Simulation summary

## gaseous Mo(CO)5(SMe2), name: pentacarbonyl(dimethyl sulfide)molybdenum
binary-encounter-Bethe (BEB) theory on Hartree-Fock orbitals with an ωB97M-V threshold results
remark: not checked against measurements
peak value of the total electron ionisation cross-section Q_ion: 26.8 Å²
incident electron energy at maximum ionization cross section: 84 eV

## Ruddlesden-Popper Sr5Ti4O13 with 2 La for Sr and 2 Na for Sr in 2 formula units, lowest arrangement found, stress-free, space group P1, the ideal Ruddlesden-Popper cell's axes a ≤ b
PBEsol on r²SCAN+rVV10 geometries results
remark: this method missed its lab check; its symmetry isn't settled
high-frequency dielectric constant along a: 5.72
ε^∞_bb: 5.72
high-frequency dielectric constant along c: 5.18

## amorphous In-Ga-Zn oxide (In:Ga:Zn = 3:1:1), Zn atom (neighbours O at 1.96, 1.99, 2.04 and 2.43 Å; H at 1.60 Å; nearest metal Ga at 2.91 Å; 1.6 Å from the defect) at an O vacancy holding one H (charge -1; as H on metal; the missing O was bonded to 2 In and 2 Zn; nearest metals Zn at 1.7 Å, Zn at 1.9 Å, In at 2.4 Å, Zn at 2.5 Å and Ga at 3.2 Å)
r2SCAN results
remark: not checked against measurements; a learned potential made the glass; it may ionize in a larger cell; metals trap two of the electrons, and in HSE06 such forms are almost never as stable as charge +1; includes a lasting rearrangement of the glass; without the cell's charged background, about 0.2 eV higher per unit of positive charge; with the core hole its sign may differ
initial-state Zn 1s core-level shift (CLS) from the mean Zn binding energy in the defect-free film: 0.37 eV
initial-state Zn 1s core-level binding energy shift relative to the same atom in the defect-free structure: 0.77 eV

## amorphous oxide of In and Ga in the atomic ratio 3:1, H on metal at interstitial H (charge -1)
LAK on r²SCAN geometries results
remark: such values missed their lab check, which had only other elements; a learned potential made the glass; some sites may ionize in a larger cell; some sites aren't minima in HSE06; some sites include a lasting rearrangement of the glass; most sites probably have a lower form
²H C_Q magnitude (mean of 34 sites): 0.063 MHz
minimum magnitude of the ²H quadrupolar coupling constant C_Q over 34 sites: 0.023 MHz
maximum magnitude of the ²H quadrupolar coupling constant C_Q over 34 sites: 0.114 MHz
²H C_Q magnitude std. dev. (1σ, 34 sites): 0.019 MHz
site-averaged ²H quadrupolar coupling magnitude abs(C_Q) over 21 sites bonded to 2 In: 0.061 MHz
mean abs(C_Q) of ²H over 7 sites coordinated by 1 In and 1 Ga: 0.072 MHz

## Ge, S–S complex (SGe–SGe), in its lowest form at each charge
HSE06 results
formation energy change ΔE_form at the VBM for defect charge +2 and a -1.5% hydrostatic change in cell volume: 30 meV
formation energy change ΔE_form at the VBM for defect charge +2 and a +1.5% hydrostatic change in cell volume: -32 meV
formation energy shift for q = +2 at EF = EV under -2% in-plane biaxial strain on (001), energetically preferred orientation: 224 meV
formation energy shift for q = +2 at EF = EV under +2% in-plane biaxial strain on (001), energetically preferred orientation: 275 meV
strain-induced shift in formation energy for the lowest-energy defect orientation, uniaxial stress along [110], -1% strain, q = +2, EF = E_VBM: 85 meV
strain-induced shift in formation energy for the lowest-energy defect orientation, uniaxial stress along [110], +1% strain, q = +2, EF = E_VBM: 9 meV

## heavily doped SiGe (F-43m) with 1.56% substitution of Ge by S ([S] = 3.7×10²⁰ cm⁻³), ordered alloy, periodic array of neutral dopants, at the undoped r2SCAN lattice, site symmetry -43m, no spin-orbit coupling
LAK on r²SCAN geometries results
remark: not checked against measurements; another form is close in energy, and other methods may prefer it; its carriers are neither clearly free nor bound
calculated average in-gap impurity band energy relative to the VBM: 0.92 eV
calculated onset of the in-gap impurity band (VBM set to zero): 0.58 eV
calculated in-gap impurity band top (VBM = 0): 1.04 eV
occupancy of the in-gap impurity band: 98 %
degree of localisation on S of the impurity band in the gap: 15 %
percentage of the dopant-induced band in the gap residing on the atoms next to sulfur: 37 %

## MgO, vacancy–B complex (VMg–BMg), charge -1, Cs symmetry, local vibrational mode: the highest of 4
PBEsol at r²SCAN's lattice results
remark: its lab check passed, but had no case like this
harmonic vibrational frequency: 1239 cm⁻¹

## fluorinated rutile SnO2(110), with 4.7 terminal F and 4.7 bridging F per nm², recoil ejection of F from the surface, kick along the outward normal to the F atom, which has 1 F-Sn bond to the surface and is outermost, 1.29 nm² cell at 0 K, one trajectory after a recoil of 4.687 eV
r²SCAN molecular dynamics results
restoring force on the fluorine atom at t = 8.31 fs: 3.72 eV/Å
restoring force on the fluorine atom at t = 19.38 fs: 2.49 eV/Å
restoring force on the fluorine atom at t = 35.59 fs: 1.01 eV/Å
restoring force on the fluorine atom at t = 56.59 fs: 0.37 eV/Å

## amorphous In-Zn oxide (In:Zn = 2:1), O atom (neighbours Zn at 2.05 Å (which has 4 O), In at 2.14 Å (5 O), In at 2.23 Å (6 O), In at 2.25 Å (5 O)), defect-free, quenched sample 2, 1 eV broadening, energy scale calibrated to ZnO's measured peak
LAK with a full core hole on r²SCAN geometries results
remark: such values missed their lab check; a learned potential made the glass
onset energy of the oxygen K-edge NEXAFS spectrum at the 0.25 Mb level: 531.71 eV
centroid energy of the O K-edge absorption spectrum between 528 and 548 eV: 537.89 eV
photon energy at the only peak of the oxygen K-edge X-ray absorption spectrum: 533.9 eV

## near-interface Ge vacancy, HfO2/SiO2 on (001) Si0.75Ge0.25 strained to the Si lattice, 7.3 Å into the Si0.75Ge0.25 from interface 4, the lower (001) face of Si0.75Ge0.25 against SiO2, at a site bonded to 1 Ge + 3 Si
r2SCAN results
remark: one site in one model; the defect moves or rebonds away from this site; not converged with the cell's size; the same calculation in HSE06 missed its lab check
defect transition level (0/-1) above EV of Si0.75Ge0.25: 0.12 eV
defect transition level (-1/-2) above EV of Si0.75Ge0.25: 0.37 eV

## the reaction SiF3N(CH3)2* → N(CH3)2* + SiF3* on Si-terminated HfSi(210) (axes b < c < a)
harmonic transition-state theory on RPBE//rev-vdW-DF2 results
remark: DFT didn't follow the whole path; the reactant is unbound in this method, so this means little
log10(k1/s⁻¹), forward step, T = 200 °C: 6.5
log10(k1/s⁻¹), forward step, T = 300 °C: 7.6
log10(k1/s⁻¹), forward step, T = 400 °C: 8.3

## wurtzite ZnO [P63mc], S on O's site, charge +1, spin 1/2, about C1 symmetry, nucleus: O with 4 Zn at 1.96 to 1.98 Å, 3.24 Å from the atom with the most spin
HSE06 results
remark: this charge is never the stable one; not fully relaxed; probably depends on the cell's size; sensitive to the k-mesh; rough, as it's sensitive to the k-mesh
¹⁷O A-tensor eigenvalue of smallest magnitude: 3.05 MHz
principal component of A(¹⁷O) with the second-largest magnitude: 3.18 MHz
¹⁷O HFC principal value Aii (greatest in magnitude): -13.7 MHz
core contribution to the ¹⁷O Fermi contact term: 4.81 MHz

## Ruddlesden-Popper Sr4Ti3O10 with 2 Zr for Ti in 2 formula units, lowest arrangement found, stress-free, space group P21/c
HSE06 on r²SCAN+rVV10 geometries results
remark: not checked against measurements; the Ruddlesden-Popper cell can't hold tilts that may lower it
calculated energy gap: 3.55 eV

## solution-phase equilibrium H2PO4⁻ + [Cr(H2PO4)(H2O)5]²⁺ ⇌ [Cr(H2PO4)2(H2O)4]⁺ + H2O (solvent: water), ligand, in any protonation state: phosphate
PBE0-D3(BJ)/SMD//B3LYP-D4 with no outer waters results
remark: the same calculation in ωB97M-V/SMD missed its lab check; the method's mean absolute error on like measurements is 10.0 log units
common logarithm of the equilibrium binding constant at 25 °C: 11.7

## 4H-SiC [P63mc], Be on Si's site next to Mg on Si's site, 4H polytype, charge -1, spin 1/2, on the hexagonal site of Si and the hexagonal site of Si, about C1 symmetry, nucleus: Be with 3 C at 1.78 to 1.82 Å, part of the defect, 3.61 Å from the atom with the most spin
HSE06 results
remark: may be spin-contaminated
isotropic hyperfine coupling constant for ⁹Be: -0.60 MHz
dipolar hyperfine coupling constant T of ⁹Be (A∥ = a_iso + 2T): 0.87 MHz
⁹Be nuclear quadrupolar coupling constant CQ: 1.42 MHz
quadrupole asymmetry parameter: 0.11
net spin within the atom's Voronoi cell: -0.024 electrons
PAW-sphere p spin population of the atom: -0.012 electrons

## interstitial N in the subsurface of Si-terminated PtSi(011), axes b < a < c, 1.3 N atoms/nm², most stable site 2.37 to 4.73 Å deep
r²SCAN+rVV10 on rescaled rev-vdW-DF2 geometries results
remark: the same calculation in rev-vdW-DF2 missed its lab check on pure metals
nitrogen absorption energy (gas reference: NH3 minus 3/2 H2, negative for exothermic uptake): 2.55 eV

## In-Ga-Zn oxide (amorphous, 3:1:2 metal atomic ratio), O atom (of a hydroxyl; neighbours Zn at 2.00 Å (which has 4 O), In at 2.21 Å (5 O), In at 2.27 Å (6 O); H at 0.971 Å; 0.97 Å from the defect) at interstitial H (charge +1; as a hydroxyl; nearest metals Zn at 2.2 Å, Ga at 2.5 Å, In at 2.6 Å, In at 2.9 Å and In at 2.9 Å)
r²SCAN with a full core hole results
remark: such values missed their lab check; a learned potential made the glass
O K-edge absorption onset shift relative to the same atom without the defect: 2.04 eV
defect-induced shift of the same atom's O K-edge absorption centroid: 1.33 eV

## reaction Ir(CH2CH)(acac)* → Ir(acac)* + CH2CH* on Ir(100), acac: acetylacetonate
r²SCAN+rVV10//rev-vdW-DF2 results
remark: this method puts whole depositions too far uphill
ΔE_rxn (species adsorbed separately): -0.29 eV

## an intermediate of the gas-phase ligand exchange Rh(C2H5)2Cl + Zn(C2H5)2 → Rh(C2H5)3 + Zn(C2H5)Cl, singlet, with both the old and the new bonds, off the path
ωB97M-V//ωB97X-D3(BJ) results
remark: not checked against measurements
enthalpy at 298 K with respect to the infinitely separated reactants: -81.5 kJ mol⁻¹

## fluorinated α-Al2O3(0001), with 15.3 bridging F per nm², then modified (O replaced by 2 F: 2.9 per nm²), recoil ejection of AlF from the surface, kick along the outward normal to the group AlF as a whole, which has 5 Al-F bonds to the surface and whose Al lies 1.35 Å below the highest atom, 1.37 nm² cell at 0 K, one trajectory after a recoil of 6.767 eV
r²SCAN molecular dynamics results
remark: may be off, as the trajectory didn't conserve energy well
AlF3 exit angle relative to the normal as it clears the surface: 34 degrees
E∥ of AlF3 as it clears the surface: 0.19 eV
ro-vibrational KE of AlF3 upon detachment from the surface: 0.89 eV
slab KE as the AlF3 fragment clears the surface: 1.31 eV
largest slab-atom displacement at the moment the ejected AlF3 comes clear: 2.44 Å

## adsorbate-free In2O3(111) in the bixbyite structure, surface O atom (bonded to H and 3 In; 0.1 Å above the adsorbate-free surface's top heavy atom) beside reacted HF (split into F (on In) and H (on O)), coverage 0.56 per nm²
r²SCAN ΔSCF on r²SCAN+rVV10 geometries results
remark: its lab check passed, but had no case like this; other products may be lower
O 1s BE (vs. E_vac of the adsorbate-free surface, one-point calibration to experiment): 537.12 eV
O 1s CLS relative to the substrate component: 2.18 eV
initial-state component of the O 1s binding energy shift with respect to the substrate line: 1.00 eV
relaxation contribution to the O 1s chemical shift with respect to the substrate peak: 1.18 eV

## β-Si3N4(0001) termination carrying 6.0 OH + 6.0 NH per nm², surface O atom (bonded to Si, and to Ti of the adsorbate; accepting an H bond from N; 0.1 Å above the adsorbate-free surface's top heavy atom) beside reacted Ti(NMe2)4 (turned into C8H25N4Ti (with H from the slab, on O)), coverage 0.67 per nm²
r²SCAN ΔSCF on r²SCAN+rVV10 geometries results
remark: its lab check passed, but had no case like this; the surface is metastable, as it has a lower form; other products may be lower
O 1s BE (vs. E_vac of the adsorbate-free surface, one-point calibration to experiment): 535.53 eV

## the gas-phase dissociative ionization e⁻ + SeH(NEt2) → SeH + NEt2⁺ (rearranged) + 2 e⁻
ωB97M-V//ωB97X-D3(BJ) results
remark: not checked against measurements
thermodynamic threshold energy at 0 K: 7.04 eV

## transition state for the gas-phase protolysis reaction Rh(NH2)2F4 + NH3 → Rh(NH2)3F3 + HF, doublet path
ωB97X-D3(BJ) results
remark: spin-contaminated
magnitude of the imaginary wavenumber: 750 cm⁻¹
Σq_Hirshfeld (atoms of reactant 1): -0.15 e
spin density summed over the first reactant's atoms: 1.00

## initially bare Rh(111), after adsorbing 1.3 F per nm², 0.75 nm² cell
rev-vdW-DF2//r²SCAN+rVV10 results
remark: its electronic state is in doubt; r2SCAN+rVV10 missed its lab check on level shifts; r2SCAN+rVV10's magnetism here may be an artefact
work function: 5.64 eV
ΔWF vs. unmodified surface: 0.19 eV

## amorphous oxide of Ga and Zn in the atomic ratio 1:5, O atom (bonded to 4 Zn; 2.89 Å from the defect) at interstitial H (charge -1; as H on metal; nearest metals Zn at 1.6 Å, Ga at 2.6 Å, Zn at 2.7 Å, Zn at 3.0 Å and Ga at 3.0 Å)
LAK on r²SCAN geometries results
remark: such values missed their lab check; a learned potential made the glass; usually not the lowest form at this charge; includes a lasting rearrangement of the glass
oxygen-17 quadrupolar coupling C_Q: -1.58 MHz

## Mo2C [Pbcn], Ge solute, rich limits set by the pure elements or spontaneous vacancies, ignoring other compounds
r2SCAN results
remark: not checked against measurements
activation energy for interstitial diffusion at equilibrium under Mo-rich conditions, referenced to the most stable site: 3.06 eV
activation energy for interstitial diffusion at equilibrium under C-rich conditions, referenced to the most stable site: 3.31 eV

## gaseous MoSF3, name: trifluorosulfidomolybdenum
G0W0@ωB97X-D3(BJ)//ωB97X-D3(BJ) results
remark: not checked against measurements
electron binding energy of occupied level 1, numbered downward from the highest with degenerate levels taken together: 9.0 eV
electron binding energy of occupied level 2, numbered downward from the highest with degenerate levels taken together: 11.2 eV
electron binding energy of occupied level 3, numbered downward from the highest with degenerate levels taken together: 11.4 eV
electron binding energy of occupied level 4, numbered downward from the highest with degenerate levels taken together: 11.8 eV
electron binding energy of occupied level 5, numbered downward from the highest with degenerate levels taken together: 12.6 eV
electron binding energy of occupied level 6, numbered downward from the highest with degenerate levels taken together: 15.3 eV

## α-cristobalite SiO2(101) surface with a coverage of 4.9 Cl/nm², etch step (*O)SiCl3 + HCl(g) → *OH + SiCl4(g) (HCl breaking the last Si-O back bond; once the site has reacted with 2 HCl), 1.63 nm² cell
rev-vdW-DF2//r²SCAN+rVV10 results
remark: r2SCAN+rVV10 missed its lab check on barriers
energy barrier from the adsorbed reactants to the transition state: 1.41 eV
transition-state energy minus the sum of the isolated reactant energies: 1.20 eV
Ea,rev (from adsorbed products): 1.16 eV
effective barrier (largest energy rise from an earlier to a later state along the pathway, including desorption): 1.41 eV

## Pca2₁ Hf0.25Zr0.75O2 with 12.5% Sc on cation sites, compensated by vacancies on 3.12% of O sites, stress-free, one quasi-random Zr21Hf7Sc4O62 cell, single domain, axis 1 the long one and 3 along the polarization as counted from fluorite
LDA results
remark: not checked against measurements; the polar phase is strongly distorted
elastic modulus C44: 64 GPa
elastic modulus C55: 54 GPa
elastic modulus C66: 87 GPa

## MFM capacitor at V = 0 (film: Pca21 Hf0.5Zr0.5O2 (001), both electrodes: TiN (111) with Ti termination), 8 cation planes thick, ordered alloy, rock-salt TiN strained to fit the film, abrupt single-domain model, polarization counted from cubic fluorite, with Sc in place of all the outermost cations and 1/2 O removed for each outermost cation at its top interface, polarized toward the top interface
PBEsol with a finer k-mesh on r²SCAN+rVV10 geometries results
remark: the same calculation in HSE06 missed its lab check; a band edge may be pinned at the Fermi level; electrons in the film probably pin an interface's barrier; the film became distorted at an interface
electron injection barrier at the electrode from which the polarization points away: 0.69 eV
Schottky barrier for electrons ΦBn (P toward the contact): 0.32 eV
hole injection barrier at the electrode from which the polarization points away: 3.34 eV
hole barrier height for polarization directed toward the interface: 3.71 eV

## tetragonal ZrO2 (P42/nmc) with anion-sublattice substitution of 1.56% N and 1.56% Cl, stress-free, Zr32O62NCl cell
r²SCAN+rVV10 results
CN_eff(Zr): 6.4
mean bond length around Zr: 2.146 Å
CN_eff(O): 3.2
mean bond length around O: 2.146 Å
CN_eff(N): 3.9
mean bond length around N: 2.113 Å